Simulation summary

According to transition-state theory on ωB97M(2)//PBE0-D3(BJ), the gas-phase reaction HfCp2Me2 + HF → HfCp2MeF + CH4 (remark: not checked against measurements; the reactants first form a complex; the barrier from the reactants' complex may be much higher) has a log10 of the rate per molecule in s⁻¹ under 100 Pa of the co-reactant (200 °C) of 1.8, a log10 of the rate per molecule in s⁻¹ under 100 Pa of the co-reactant (300 °C) of 1.9 and a log10 of the rate per molecule in s⁻¹ under 100 Pa of the co-reactant (400 °C) of 2.0.
At the transition-state theory on PBE0-D3(BJ) level, the gas-phase reaction TaBr5 + H2 → TaHBr4 + HBr (remark: not checked against measurements; the saddle lies below the separated products) shows a log10 of the rate per molecule in s⁻¹ under 100 Pa of the co-reactant (200 °C) of -6.9, a log10 of the rate per molecule in s⁻¹ under 100 Pa of the co-reactant (300 °C) of -5.0 and a log10 of the rate per molecule in s⁻¹ under 100 Pa of the co-reactant (400 °C) of -3.7.